| Formula | Space group | Theory | Atomic volume [A^3/atom] |
|---|---|---|---|
| ScLa | P-3m1 | PBEsol | 28.7 |
| tetragonal Sn$_{2}$CSi$_{5}$ | P$\bar{4}$2m | r2SCAN | 20.2 |